DFT results

Crystal  Space group  System  Theory  Result
InSeO₃F  P2₁/m  As(O) (2-fold site), sublattice concentration 1/12  HISS  calculated maximum bandgap in the neighbourhood of the Fermi energy 2.342 eV; calculated gap between the highest occupied and lowest unoccupied levels 2.342 eV; cell spin magnetic moment 1 μB; highest spin magnetic moment among all atomic sites 0.446 μB
CuZn2GaTe4  I-42m  -  SG4  calculated maximum bandgap in the neighbourhood of the Fermi energy 0.680 eV; calculated gap between the highest occupied and lowest unoccupied levels 0.680 eV